delta-AuSn in P63/mmc, Ga substituting for Au, 6.25% Ga | hybrid DFT (HSE06) | density of states within about 0.4 eV of the Fermi level 0.326 states/eV per atom
Ga5Al2P4As3 in No. 160 | DFT (r2SCAN) | lattice constant a 3.923 Å | lattice constant c 67.29 Å
(100) Mg2Ru2Sn surface in No. 127, 13.2 Å slab | r2SCAN+SOC | density of states within about 0.2 eV of the Fermi level 0.836 states/eV per atom
HfAuCuZn in F-43m, (110) surface, 4.5 Å film | DFT (LDA) (remark: doubtful: it includes the strain energy of another functional's geometry) | surface energy 2.0 J/m²
CrGaF4 in No. 15, Ge_Ga, substitution level 1/6 | r2SCAN+rVV10 (remark: doubtful: it includes the strain energy of another functional's geometry) | substitution energy 1.1 eV
In7Ag in No. 187 | HSE03 (remark: doubtful: the cell and its end members may not have kept one structure) | energy of mixing from Ag and In in the P63/mmc structure 26.96 meV/atom
V6IrGe in No. 200, neutral vanadium antisite on the Ge site, supercell of 32 atoms | DFT-PBEsol | density of states within about 0.4 eV of the Fermi level 0.974 states/eV per atom
ordered Cs0.5K1.5In3 in No. 107 | PET-OMat-S (machine-learned potential) | energy of formation -0.1 eV per atom
ordered Mg0.5Zn0.5Te in No. 122 | hybrid DFT (HSE06) | volume 31 Å³ per atom
NaAgIn2Te4 in No. 82, Cd_Ag, substitution level 1/4 | hybrid DFT (HSE06) (remark: doubtful: it includes the strain energy of another functional's geometry) | substitution energy 0.5 eV
Ga2AlAsSb2 in No. 6, neutral V_Al (next to 1 As and 3 Sb), 24 atoms per supercell, pure elements as reference | r2SCAN+rVV10 (remark: doubtful) | defect formation energy 2.5 eV
(110) Ba2YNbO6 surface in No. 225, 11.9 Å slab | DFT-PBEsol | surface energy 1.3 J/m²
TiCu2Ge in No. 123 | DFT-PBEsol | energy of formation -0.3 eV per atom
Mo3Al2C in No. 213, Si_Al, substitution level 1/8 | DFT (LDA) | density of states within about 0.4 eV of the Fermi level 0.637 states/eV per atom
NbWS3Se in No. 6, freestanding sheet, number of layers: 1 | optB88-vdW (remark: doubtful) | work function 5.7 eV
Na6S2O9 in No. 139 | DFT (r2SCAN) | onset of strong absorption (10 per μm) 5.442 eV | reflectance at 589 nm 4.604 % | refractive index at 589 nm 1.546 | extinction coefficient at 589 nm 0.000 | refractive index at 193 nm 1.653 | extinction coefficient at 193 nm 0.055